Computed values

When Cu2AlGeS4 [I-42m, #121] is calculated with r²SCAN, the wavelength of the reflectance dip is 490 nm and the dip reflectance is 15 %.
When ScMnPt6 [P4/mmm] is calculated with r²SCAN, the σ_abs/V for a small spherical nanoparticle in water at λ = 400–700 nm is 9.0 μm²/μm³ and the σ_abs/V for a small spherical nanoparticle in water at λ = 700–1350 nm is 4.9 μm²/μm³.
When GeAsTe [Pnna, #52] is calculated with r2SCAN+rVV10, the calculated lowest direct bandgap is 1.23 eV and the calculated band gap with SOC is 1.14 eV.
When PtSi2 [Pnnm, #58] is calculated with r²SCAN, the average partial charge on platinum by Bader partitioning is -1.37 e and the average partial charge on silicon by Bader partitioning is 0.69 e.
We ran r2SCAN+rVV10 on In3AsTeSe2 [Cm, #8] and found that its barycentre of the filled part of the Se 4p band referenced to the valence band edge E_v is -2.38 eV.
When BaCaGe4 [Immm] is calculated with r²SCAN, the Ca quadrupolar coupling magnitude is 1.67 MHz, the position of the highest-frequency peak in the calcium NQR spectrum is 0.330 MHz, the electric field gradient V_zz at Ge is 7.60 ×10²¹ V/m², the EFG asymmetry parameter η at the Ge site is 0.73, the Ge quadrupolar coupling magnitude is 36.0 MHz and the position of the highest-frequency peak in the germanium NQR spectrum is 5.73 MHz.
We ran r²SCAN on MgNiB4 [Cmmm, #65] and found that its E_form is -0.17 eV per atom.
When BaAg8In4 [I4/mmm, #139] is calculated with r²SCAN, the σ_abs/V for a small spherical nanoparticle in water at λ = 400–700 nm is 19 μm²/μm³ and the σ_abs/V for a small spherical nanoparticle in water at λ = 700–1350 nm is 3.4 μm²/μm³.
When La2Pt3AuGa4 [P-4m2, #115] is calculated with r²SCAN, the bare intraband plasma frequency ħω_p is 4.50 eV, the minimum principal-axis bare plasma energy ħω_p,min is 2.90 eV, the lowest-energy plasmon is 13.13 eV, the −Re(ε)/Im(ε) at a wavelength of 633 nm is 0.59, the solar absorptance at zero transmittance is 37 % and the T_lum (film thickness 10 nm) is 34 %.
We ran r²SCAN on Au7ZnIn2Sb2 [I4/mmm, #139] and found that its DOS at the Fermi level (SOC included) is 0.37 per eV per atom.
We ran r2SCAN shifted to the HSE06 gap on Fe2HfGe [Fm-3m, #225] and found that its refractive index n (λ → ∞) is 4.37, its optical permittivity ε_opt is 19.1, its refractive index at 589 nm is 5.45, its direct absorption onset at α = 1 μm⁻¹ is 1.65 eV, its calculated optical absorption onset relative to E_g is 0.91 eV and its direct absorption onset at α = 10 μm⁻¹ is 2.17 eV.
When Ba3PbTa2O9 [P-3m1, #164] is calculated with r²SCAN, the Ta–O nearest-neighbor distance is 1.90 Å, the Pb–O nearest-neighbor distance is 2.44 Å and the Ba–O nearest-neighbor distance is 2.89 Å.